Formula  System  Functional  Remark  Quadrupole coupling C_Q of ¹⁷O [MHz]  Field-gradient asymmetry η
amorphous phase of InGaZnO₄ (3 K/ps quench)  O atom (bonded to 1 In, 2 Ga and 1 Zn; 2.75 Å from the defect) at interstitial H (charge +1; as a hydroxyl; nearest metals Ga at 2.5 Å, Ga at 2.6 Å, In at 2.6 Å, In at 2.7 Å and In at 2.7 Å)  r²SCAN  such values missed their lab check; a learned potential made the glass  2.49  0.60